{"compound": "LaNiSb(11-20) slab", "space_group": "P6₃/mmc, no. 194", "system": "film thickness 10.9 Å", "method": "DFT (LDA)", "remark": "doubtful: it includes the strain energy of another functional's geometry", "surface formation energy [J m-2]": 1.30}
{"compound": "IrNi₃Se₈", "space_group": "P-3m1, no. 164", "method": "HSE06+D3(BJ)", "remark": "doubtful: it includes the strain energy of another functional's geometry", "ΔE_f [eV/atom]": -0.37}
{"compound": "LuVO₄", "system": "(001) film, ~8 Å thick, indexed on the ordered crystal's axes, outermost O replaced by S", "method": "HSE12s", "calculated lowest direct band-gap energy E_dir [eV]": 1.982}
{"compound": "Zr₂Ti₂VN₅(110) slab", "space_group": "I4mm, no. 107", "system": "film thickness 8.7 Å", "method": "DFT-HSE06", "density of states N(E) averaged over approximately E_F ± 0.2 eV [states/eV per atom]": 0.233}
{"compound": "MgVPd₁₄", "space_group": "P4/mmm, no. 123", "system": "neutral missing palladium atom (Va_Pd) (site 5 of 5), supercell size: 32 atoms", "method": "DFT-r2SCAN", "density of states N(E) averaged over approximately E_F ± 0.4 eV [states/eV per atom]": 1.089, "spin polarization near the Fermi level [%]": 22.61, "total spin moment per cell [μ_B]": 1.252, "maximum spin magnetic moment on a single atom [μ_B]": 1.755}
{"compound": "Cu₂CdSiSe₃Te(010) slab", "space_group": "Cm, no. 8", "system": "film thickness 12.3 Å", "method": "HSEsol", "calculated electronic band gap [eV]": 1.97}
{"compound": "GaAl₂PSb₂(010) slab", "space_group": "Cm, no. 8", "system": "film thickness 10.5 Å", "method": "DFT-r2SCAN", "ionization potential [eV]": 5.21}
{"compound": "Ti₄N₂PSb", "space_group": "P-6m2, no. 187", "system": "selenium dopant on a phosphorus site (Se_P), 1-in-4 replacement", "method": "DFT-HSE06", "remark": "doubtful: it includes the strain energy of another functional's geometry", "substitution energy [eV]": -0.03}
{"compound": "Cs2Rb2TeSe", "space_group": "Imma", "method": "DFT-HSE06", "calculated electronic band gap [eV]": 2.61}
{"compound": "FePt₅(10-10) slab", "space_group": "P-62m, no. 189", "system": "film thickness 16.5 Å", "method": "v2-sregTM", "density of states N(E) averaged over approximately E_F ± 0.2 eV [states/eV per atom]": 1.058, "spin polarization near the Fermi level [%]": -16.10, "maximum spin magnetic moment on a single atom [μ_B]": 3.336}
{"compound": "CaRhBi", "space_group": "Pnma, no. 62", "method": "DFT-PBEsol", "density of states N(E) averaged over approximately E_F ± 0.4 eV [states/eV per atom]": 0.601}
{"compound": "AlB2-type BaGa₂", "space_group": "P6/mmm, no. 191", "system": "neutral hydrogen at an interstitial site (Hᵢ), supercell size: 24 atoms", "method": "DFT-HSE06", "density of states N(E) averaged over approximately E_F ± 0.4 eV [states/eV per atom]": 0.406}
{"compound": "InB₄N₄P", "space_group": "R3m, no. 160", "method": "DFT-HSE06", "elastic stiffness constant C33 [GPa]": 588.8, "elastic stiffness constant C44 [GPa]": 126.5, "Voigt-Reuss-Hill Poisson ratio ν_VRH": 0.272}
{"compound": "BeInAlSe4", "space_group": "I-4", "system": "Sn substituting for In, 1 in 8", "method": "DFT-HSE06", "calculated largest gap near E_F [eV]": 1.663, "calculated energy gap between occupied and unoccupied states [eV]": 0.000}
{"compound": "BaPo", "space_group": "Fm-3m", "method": "DFT-PBEsol", "elastic stiffness constant C44 [GPa]": 9.64, "Voigt-Reuss-Hill Poisson ratio ν_VRH": 0.267, "polycrystalline P-wave velocity [km s⁻¹]": 2.777, "transverse sound velocity v_t of the polycrystalline aggregate [km s⁻¹]": 1.567, "Θ_D (elastic) [K]": 146.6}
{"compound": "HfV3In2C2", "space_group": "P3m1", "system": "Mo substituting for V (site 3 of 3), 1 in 12", "method": "DFT-PBEsol", "substitution energy [eV]": 0.50}
{"compound": "In₈P₇Sb", "space_group": "R3m, no. 160", "system": "neutral missing indium atom (v_In) (site 1 of 8), pure-element reservoirs, 48-atom supercell", "method": "DFT-r2SCAN", "E_f [eV]": 4.42}
{"compound": "Mg3Ag2Al7", "space_group": "R-3m", "system": "Sn substituting for Al (7-fold site), 1 in 28", "method": "DFT-PBEsol", "substitution energy [eV]": 0.35}
{"compound": "HfTi₃N₄", "space_group": "Pmmm, no. 47", "method": "DFT (LDA)", "calculated electronic band gap [eV]": 0.00}
{"compound": "Sc₂NbSi₂", "space_group": "P4/mbm, no. 127", "system": "tungsten dopant on a scandium site (W_Sc), 1-in-12 replacement", "method": "BLYP", "remark": "doubtful: it includes the strain energy of another functional's geometry", "substitution energy [eV]": 1.12}
{"compound": "Ag₂In₃Bi", "space_group": "Fmm2, no. 42", "method": "DFT-r2SCAN", "lattice parameter along the a axis [Å]": 5.770, "unit-cell edge length b [Å]": 9.961, "lattice parameter c [Å]": 9.913, "crystallographic density D_x [g/cm^3]": 8.966, "average nearest-neighbor distance ⟨d_NN⟩ [Å]": 2.964, "shortest interatomic contact [Å]": 2.885}
{"compound": "Ag₂GeTe₃(010) slab", "space_group": "Cc, no. 9", "system": "film thickness 13.3 Å", "method": "DFT-r2SCAN", "average nearest-neighbor distance ⟨d_NN⟩ [Å]": 2.634, "extent of the slab's atomic coordinates along the surface normal [Å]": 12.00, "shortest interatomic contact [Å]": 2.529}
{"compound": "BaMgAu(10-10) slab", "space_group": "P-62m, no. 189", "system": "film thickness 7.0 Å", "method": "rMS-RPBEl", "electron work function [eV]": 2.06}
{"compound": "Ta₂PtPd₄(100) slab", "space_group": "C2/m, no. 12", "system": "film thickness 8.9 Å", "method": "DFT (LDA)", "remark": "doubtful: it includes the strain energy of another functional's geometry", "surface formation energy [J m-2]": 2.69}